According to ωB97M-V//ωB97X-D3(BJ), the gas-phase dissociative ionization e⁻ + Pt(CO)3(CNMe) → Pt(CO)3⁺ + CNMe + 2 e⁻ (CNMe: methyl isocyanide) (remark: not checked against measurements; far from the other functionals) has a thermochemical threshold energy at 0 K of 9.18 eV.
According to LDA, antipolar o-Hf0.5Zr0.5O2 (Pbca) with 3.12% anion-site N doping compensated by V_O on 1.56% of O sites (epitaxial constraint: polar phase (111), biaxial strain +2%, orientation of lowest energy for this phase, 1 SQS, Hf16Zr16O61N2) (remark: not checked against measurements) has a calculated band gap (counting any defect levels) of 3.23 eV.
According to HSEsol, Lu on Hf's site next to Ti on Hf's site in monoclinic HfO2 in P21/c (in its lowest form at each charge) (remark: not checked against measurements) has a transition level above valence band (+1/0) of 0.28 eV, a pressure coefficient of the transition level's height above the valence band (+1/0) of 5 meV/GPa and a pressure coefficient of the transition level's depth below the conduction band (+1/0) of 6 meV/GPa.
At the r²SCAN level, O on As's site next to Si on As's site in zinc-blende GaAs in F-43m (in its lowest form at each charge) shows a relaxation volume (charge 0) of -16.0 Å³, a slope of the formation energy with tensile biaxial strain in the (001) plane (charge 0, minimum over orientations) of 77 meV/%, a slope of the formation energy with tensile biaxial strain in the (001) plane (charge 0, maximum over orientations) of 95 meV/%, a slope of the formation energy with tensile strain under uniaxial stress along [110] (charge 0, minimum over orientations) of 2 meV/% and a slope of the formation energy with tensile strain under uniaxial stress along [110] (charge 0, maximum over orientations) of 77 meV/%.